Crystal & Symmetry & Case & Functional & Calculated Eg (direct) [eV] \\
\hline
orthorhombic ordered Ga₀.₆Al₀.₄As₀.₂Sb₀.₈ & No. 44 & -1.5% uniaxial strain along [010] & r2SCAN-L & 0.529 \\
RbNa4AuP2 & R-3m & - & hybrid DFT (HSE06) & 1.387 \\
tetragonal MgB₂GeN₄ & No. 121 & -1.2% uniaxial strain along [100] & hybrid DFT (HSE06) & 4.481 \\
hexagonal Y₃CuSnS₇ & No. 173 & - & r2SCANh & 2.565 \\